Relaxed structures from a DFT study of the gas-phase ligand exchange SiH(N(CH3)2)3 + Zn(C2H5)2 → Si(CH2CH3)(N(CH3)2)3 + ZnH(C2H5)

They can include metastable forms and fragments. Learned potentials proposed many of the starting structures.

A free molecule (8 C, 23 H, 3 N and 1 Si atoms, singlet), relaxed in ωB97X-D3(BJ):
35
pbc="F F F"
C -2.162 1.971 0.475
H -2.881 2.741 0.15
H -2.728 1.188 1.004
H -1.494 2.439 1.215
C -1.368 1.392 -0.703
H -2.053 0.993 -1.471
H -0.808 2.204 -1.199
Si -0.122 0.087 -0.185
N 1.129 0.714 0.828
C 0.892 1.128 2.196
H 1.686 0.754 2.871
H -0.07 0.734 2.555
H 0.868 2.231 2.299
C 2.365 1.234 0.282
H 2.501 0.89 -0.753
H 2.388 2.343 0.278
H 3.237 0.89 0.87
N -0.918 -1.106 0.769
C -0.245 -1.966 1.719
H -0.14 -3.002 1.338
H 0.762 -1.583 1.936
H -0.804 -2.025 2.673
C -2.21 -1.621 0.362
H -2.693 -0.943 -0.356
H -2.129 -2.615 -0.121
H -2.888 -1.728 1.231
N 0.577 -0.562 -1.621
C 0.688 0.128 -2.887
H -0.008 0.977 -2.934
H 0.445 -0.549 -3.728
H 1.71 0.519 -3.069
C 1.441 -1.721 -1.525
H 1.225 -2.446 -2.332
H 2.516 -1.455 -1.597
H 1.289 -2.236 -0.565

The products' complex (10 C, 29 H, 3 N, 1 Si and 1 Zn atoms, singlet), relaxed in ωB97X-D3(BJ):
44
pbc="F F F"
C -1.37 -1.7 1.363
H -0.897 -2.667 1.608
H -2.066 -1.881 0.537
H -1.939 -1.368 2.253
N -0.352 -0.73 0.978
C 0.655 -0.555 2.021
H 1.22 -1.489 2.174
H 1.37 0.23 1.743
H 0.196 -0.27 2.985
Si -0.635 0.515 -0.209
H -0.512 -2.456 -1.586
N 0.607 0.371 -1.442
C 0.268 0.352 -2.862
H -0.657 -0.212 -3.031
H 1.067 -0.153 -3.43
H 0.152 1.372 -3.277
C 1.926 0.959 -1.209
H 2.145 1.004 -0.135
H 1.994 1.985 -1.614
H 2.708 0.346 -1.686
N -0.445 2.042 0.556
C -0.917 2.31 1.9
H -1.19 1.375 2.408
H -0.144 2.816 2.508
H -1.815 2.959 1.896
C -0.266 3.242 -0.238
H -1.189 3.854 -0.272
H -0.003 2.985 -1.275
H 0.543 3.88 0.166
Zn 0.782 -1.91 -0.852
C -2.311 0.308 -1.002
H -2.329 0.969 -1.886
H -2.436 -0.716 -1.388
C -3.458 0.703 -0.061
H -3.482 0.082 0.848
H -3.361 1.75 0.265
H -4.439 0.6 -0.551
C 2.651 -2.204 -0.234
H 2.999 -1.356 0.383
H 3.313 -2.198 -1.121
C 2.866 -3.517 0.535
H 3.916 -3.673 0.845
H 2.256 -3.561 1.456
H 2.576 -4.394 -0.068

The reactants' complex (10 C, 29 H, 3 N, 1 Si and 1 Zn atoms, singlet), relaxed in ωB97X-D3(BJ):
44
pbc="F F F"
C 1.155 -2.2 1.099
H 2.233 -2.429 1.187
H 0.725 -2.837 0.314
H 0.676 -2.474 2.055
N 0.913 -0.793 0.789
C 1.572 0.109 1.734
H 2.672 -0.004 1.721
H 1.325 1.151 1.494
H 1.218 -0.086 2.759
Si 0.837 -0.285 -0.888
H 0.084 -1.382 -1.548
N 2.417 0.01 -1.487
C 3.602 -0.681 -1.019
H 3.417 -1.166 -0.053
H 4.443 0.025 -0.885
H 3.935 -1.462 -1.73
C 2.611 0.656 -2.773
H 1.68 1.136 -3.105
H 2.921 -0.066 -3.553
H 3.394 1.435 -2.71
N -0.063 1.146 -1.116
C 0.486 2.472 -0.908
H 1.563 2.412 -0.697
H 0.35 3.102 -1.807
H -0.006 2.987 -0.062
C -1.478 1.148 -1.438
H -2.079 1.595 -0.625
H -1.838 0.123 -1.604
H -1.674 1.728 -2.359
Zn -1.428 -0.516 1.252
C -1.492 1.189 2.263
H -0.881 1.954 1.75
H -1.008 1.052 3.248
C -2.917 1.726 2.471
H -3.427 1.92 1.511
H -3.549 1.005 3.017
H -2.945 2.673 3.042
C -2.283 -2.197 0.629
H -3.021 -2.454 1.413
H -1.557 -3.03 0.641
C -3.002 -2.178 -0.729
H -3.742 -1.362 -0.794
H -3.546 -3.118 -0.934
H -2.295 -2.037 -1.564
